{"formula": "Mo2C", "sg": "P-31m", "case": "(10-11) surface", "xc": "r²SCAN", "electron work function [eV]": 3.69, "lab value": "Mo2C (phase not stated): work function = 4.74 eV"}
{"formula": "lithium niobium phosphide (Li5NbP3)", "sg": "Imm2", "case": "(010) surface plane", "xc": "r²SCAN", "electron work function [eV]": 3.00}
{"formula": "D03 Ta3W", "sg": "Fm-3m", "case": "(210) surface", "xc": "r²SCAN", "electron work function [eV]": 4.11}
{"formula": "manganese cobalt boride (MnCoB)", "sg": "Pmma", "case": "(311) surface plane", "xc": "r²SCAN", "electron work function [eV]": 4.76}
{"formula": "zincblende CrTe", "case": "(100) surface plane", "xc": "r²SCAN", "electron work function [eV]": 4.98}
{"formula": "Fe2AlGe", "sg": "I4/mmm", "case": "(112) surface", "xc": "r²SCAN", "electron work function [eV]": 4.39}
{"formula": "nickel phosphide (NiP)", "sg": "Cmc2_1", "case": "(310) surface plane, spin-paired calculation", "xc": "r²SCAN", "electron work function [eV]": 5.27}
{"formula": "monoclinic RhBi2", "case": "(100) surface plane, alt. termination", "xc": "r2SCAN+rVV10", "electron work function [eV]": 4.46}